Calculated properties

amorphous InGaZnO4 (cooled at 3 K/ps), O atom (bonded to 1 In and 3 Zn at 1.93 to 2.17 Å), defect-free, quenched sample 8 / r²SCAN with semicore states (remark: such values missed their lab check; a learned potential made the glass) / ¹⁷O quadrupole coupling constant (C_Q) -1.76 MHz